{"compound": "ordered GeS₀.₂₅Te₀.₅Se₀.₂₅", "system": "nanosheet", "method": "DFT-LDA", "remark": "doubtful: it includes the strain energy of another functional's geometry", "energy of mixing from Ge4SSe3 and Ge4STe3 as such sheets [meV/atom]": 2.499}